Simulation summary

According to r2SCAN+rVV10, a Hf atom (bonded to 4 F, and to 3 O of the surface) of intact adsorbed HfF4 on OH/4H-SiC(0001) (1 OH on every top-layer Si) (coverage 1.02 per nm²) (remark: an idealized termination) has a shortest bond length Hf-F of 1.89 Å, a longest bond length Hf-F of 1.97 Å, a bond length Hf-O (to the surface) of 2.40 Å and a height above the adsorbate-free surface's top heavy atom of 1.7 Å.

According to r2SCAN+rVV10, a Hf atom (bonded to 4 F, and to O of the surface) of intact adsorbed HfF4 on Ru(0001)-(2×2) with 0.25 ML of O in hcp sites (coverage 0.99 per nm²) has a shortest bond length Hf-F of 1.89 Å, a longest bond length Hf-F of 2.03 Å, a bond length Hf-O (to the surface) of 2.17 Å and a height above the adsorbate-free surface's top heavy atom of 1.6 Å.

At the r2SCAN+rVV10 level, a Hf atom (in F2Hf; bonded to 2 F, and to 3 O of the surface) of reacted HfF4 (split into F2Hf (on O) and 2 × F (on Si)) on dehydrated amorphous SiO2 with strained, exposed Si sites and 1.4 free OH/nm² (coverage 0.69 per nm²) (remark: one small patch, and a learned potential made the glass; the surface is metastable, as it has a lower form; other products may be lower) shows a shortest bond length Hf-F of 1.90 Å, a longest bond length Hf-F of 1.91 Å, a shortest bond length Hf-O (to the surface) of 1.94 Å, a longest bond length Hf-O (to the surface) of 2.44 Å and a height above the adsorbate-free surface's top heavy atom of 0.0 Å.